First-principles data

## bare tetragonal SrTiO3(001), SrO-ended, ordered monolayer of the phosphonic acid C18H39O3P (R-PO(OH)2 → RPO3H* + H*, R = octadecyl, H* on a surface anion), 2.2 molecules per nm², 2 per cell
rev-vdW-DF2 results
remark: protons moved, so the layer isn't quite the equation's product; includes a rearrangement of the surface
N_gauche in the tails: 0 per cell
average number of bonds to the surface: 5 per molecule
average adsorbate–substrate bond length d(O–Sr): 2.61 Å

## clean monoclinic ZrO2(-111), ordered monolayer of the thiol C11H22S (R-SH → RS* + H*, R = undec-10-enyl, H* on a surface anion), 2.25 molecules per nm², 1 per cell
rev-vdW-DF2 results
N_gauche in the tails: 0 per cell
average number of bonds to the surface: 2 per molecule
average adsorbate–substrate bond length d(S–Zr): 2.76 Å

## bare Ta(110) surface, ordered monolayer of the carboxylic acid C12H24O3 (R-COOH → RCOO* + ½ H2, R = 11-hydroxyundecyl), 4.35 molecules per nm², 1 per cell
rev-vdW-DF2 results
remark: a carboxylate has bent over, and binds through its carbon too
N_gauche in the tails: 0 per cell
average number of bonds to the surface: 9 per molecule
average adsorbate–substrate bond length d(O–Ta): 2.32 Å
average adsorbate–substrate bond length d(C–Ta): 2.50 Å

## bare Ni(111), ordered monolayer of the sulfonic acid C8H18O3S (R-SO3H → RSO3* + ½ H2, R = octyl), 3.85 molecules per nm², 1 per cell
rev-vdW-DF2 results
N_gauche in the tails: 0 per cell
average number of bonds to the surface: 2 per molecule
average adsorbate–substrate bond length d(O–Ni): 1.96 Å

## pristine (110) surface of rutile SnO2, ordered monolayer of the alcohol C8H18O (R-OH → RO* + H*, R = octyl, H* on a surface anion), 4.66 molecules per nm², 2 per cell
rev-vdW-DF2 results
remark: sensitive to the slab's thickness; protons moved, so the layer isn't quite the equation's product
N_gauche in the tails: 1 per cell
average number of bonds to the surface: 1 per molecule
average adsorbate–substrate bond length d(O–Sn): 2.14 Å

## bare Rh(111) surface, ordered monolayer of the carboxylic acid C12H24O2 (R-COOH → RCOO* + ½ H2, R = undecyl), 4.02 molecules per nm², 1 per cell
rev-vdW-DF2 results
N_gauche in the tails: 0 per cell
average number of bonds to the surface: 2 per molecule
average adsorbate–substrate bond length d(O–Rh): 2.08 Å

## bare Pt(111) surface, ordered monolayer of the phosphonic acid C18H39O3P (R-PO(OH)2 → RPO3* + H2, R = octadecyl), 5 molecules per nm², 1 per cell
rev-vdW-DF2 results
N_gauche in the tails: 0 per cell
average number of bonds to the surface: 3 per molecule
average adsorbate–substrate bond length d(O–Pt): 2.06 Å

## bare Au(111), ordered monolayer of the carboxylic acid C12H22O2 (R-COOH → RCOO* + ½ H2, R = undec-10-enyl), 5.49 molecules per nm², 2 per cell
rev-vdW-DF2 results
remark: without the herringbone reconstruction
N_gauche in the tails: 0 per cell
average number of bonds to the surface: 2 per molecule
average adsorbate–substrate bond length d(O–Au): 2.23 Å

## bare hexagonal La2O3(0001), ordered monolayer of the sulfonic acid C12H26O3S (R-SO3H → RSO3* + H*, R = dodecyl, H* on a surface anion), 3.74 molecules per nm², 2 per cell
rev-vdW-DF2 results
remark: includes a rearrangement of the surface
N_gauche in the tails: 0 per cell
average number of bonds to the surface: 4.5 per molecule
average adsorbate–substrate bond length d(O–La): 2.85 Å

## pristine AlN(10-10), ordered monolayer of the carboxylic acid C19H38O2 (R-COOH → RCOO* + H*, R = octadecyl, H* on a surface anion), 4.32 molecules per nm², 2 per cell
rev-vdW-DF2 results
N_gauche in the tails: 0 per cell
average number of bonds to the surface: 1.5 per molecule
average adsorbate–substrate bond length d(O–Al): 1.84 Å

## bare Co(0001) surface, ordered monolayer of the phosphonic acid C10H6F17O3P (R-PO(OH)2 → RPO3H* + ½ H2, R = 1H,1H,2H,2H-perfluorodecyl), 3.81 molecules per nm², 2 per cell
rev-vdW-DF2 results
N_gauche in the tails: 0 per cell
average number of bonds to the surface: 3.5 per molecule
average adsorbate–substrate bond length d(O–Co): 2.16 Å

## bare Pd(111) surface, ordered monolayer of the phosphonic acid C10H6F17O3P (R-PO(OH)2 → RPO3H* + ½ H2, R = 1H,1H,2H,2H-perfluorodecyl), 2.54 molecules per nm², 1 per cell
rev-vdW-DF2 results
remark: r2SCAN+rVV10's magnetism here may be an artefact; without spin, though the layer may be magnetic
N_gauche in the tails: 0 per cell
average number of bonds to the surface: 2 per molecule
average adsorbate–substrate bond length d(O–Pd): 2.13 Å